Calculated properties

With r2SCAN, we obtain for sodium gadolinium iodide (NaGdI4) (#13) a ρ of 4.54 g/cc, an energy relative to competing phases of 29 meV/atom and an atomisation energy per atom of 3.24 eV/atom. With r2SCAN+U, we obtain for wolframite-type MgMoO4 a ρ of 4.69 g/cc and an energy relative to competing phases of -45 meV/atom. Calculations on Hf5AgHg2 intermetallic (#132) with r2SCAN yield a ρ of 14.26 g/cc, an energy relative to competing phases of 126 meV/atom, an atomisation energy per atom of 4.52 eV/atom and an electronic DOS g(EF) of 0.63 per eV per atom. With r2SCAN+rVV10, we obtain for HgGaS2Cl (#122) a ρ of 5.16 g/cc, an energy relative to competing phases of 63 meV/atom and an atomisation energy per atom of 2.92 eV/atom. Calculations on LiV2Mo2O8(AsO4) (#14) with r2SCAN+rVV10 yield a ρ of 3.74 g/cc, an energy relative to competing phases of 60 meV/atom and an atomisation energy per atom of 5.54 eV/atom. Calculations on calcium aluminum oxide (CaAl2O4) (#59) with r2SCAN yield a ρ of 3.48 g/cc, an energy relative to competing phases of 13 meV/atom and an atomisation energy per atom of 6.26 eV/atom. When CaAl2O4 (monoclinic, P21/c) is measured, the density is 2.98 g/cm³ (298 K). With HSEsol, we obtain for Na8Mg9Al6SiP16 (#1) a ρ of 2.21 g/cc and an energy relative to competing phases of -22 meV/atom. Calculations on Mg2CdTeSe2 (#36) with r2SCAN+rVV10 yield a ρ of 4.29 g/cc, an energy relative to competing phases of 56 meV/atom and an atomisation energy per atom of 3.23 eV/atom.